| formula | case | theory | remark | harmonic vibrational wavenumber ν̃ [1/cm] |
|---|---|---|---|---|
| α-cristobalite SiO₂(101) surface with 4.9 single silanol groups per nm² | band of the O-H stretch of OH bonded to Si (one mode per cell) at the reacting site after the step O-SiMe3* + MoO2Cl2 → O-MoO2Cl* + SiMe3Cl (earlier: SiMe3(NMe2) binds at O-H and loses NMe2 as HNMe2), lateral cell size 1.6 nm² | DFT (PBEsol) | such values missed their lab check in r2SCAN+rVV10; the product may have lower forms | 3740 |